When the reaction Ge2H6(g) → GeH3* + GeH3* (dissociative adsorption; the two halves go to facing atoms of two dimer rows) at whichever two nearby dimer atoms give the lowest path (bare Si and bare Si) on clean strained Si(001)-(2×1), ε_∥ = −3.0% (2.22 nm² surface cell) is calculated with transition-state theory on r²SCAN+rVV10 (remark: this method missed its lab check on barriers; a state with two lone dangling bonds may have a lower, spin-polarized form), the log10 of the rate constant of crossing the barrier in s⁻¹ (from the adsorbed state, 800 °C) is 9.3 and the log10 of the rate constant of crossing the barrier in s⁻¹ (from the adsorbed state, 1000 °C) is 9.8.
When the reaction Br* + H* → HBr(g) (recombinative desorption) at two neighbouring atoms of a step's edge (Ge-Br and Ge-H) on otherwise H-terminated Si(001)-(2×1) with nonrebonded SB steps (4.73 nm² surface cell) is calculated with transition-state theory on HSE06-D3(BJ)//r²SCAN+rVV10 (remark: r2SCAN+rVV10 missed its lab check on barriers; a spin crossing wasn't calculated; a state with two lone dangling bonds may have a lower, spin-polarized form; the products lie above the transition state; the saddle may be that of another motion), the log10 of the rate constant of crossing the barrier in s⁻¹ (400 °C) is -4.7, the log10 of the rate constant of crossing the barrier in s⁻¹ (600 °C) is -0.6, the log10 of the rate constant of crossing the barrier in s⁻¹ (800 °C) is 2.0 and the log10 of the rate constant of crossing the barrier in s⁻¹ (1000 °C) is 3.8.
When the reaction O-Sn(NMe2)3* + H → O-Sn(NMe2)2* + HNMe2 (ligand's removal by a hydrogen atom; following O-H* + Sn(NMe2)4 → O-Sn(NMe2)3* + HNMe2; the grafted Sn is bonded to one O of the surface) on α-cristobalite SiO2(101) with 4.9 single Si-OH groups per nm² (1.63 nm² surface cell) is calculated with transition-state theory on HSE06-D3(BJ)//r²SCAN+rVV10 (remark: not checked against measurements; a barrierless path may exist; a lower path may exist; the surface has already gained unpaired spins), the log10 of the rate constant of crossing the barrier in s⁻¹ (from the adsorbed state, 100 °C) is 2.1, the log10 of the rate constant of crossing the barrier in s⁻¹ (from the adsorbed state, 200 °C) is 4.4, the log10 of the rate constant of crossing the barrier in s⁻¹ (from the adsorbed state, 300 °C) is 6.0 and the log10 of the rate constant of crossing the barrier in s⁻¹ (from the adsorbed state, 400 °C) is 7.1.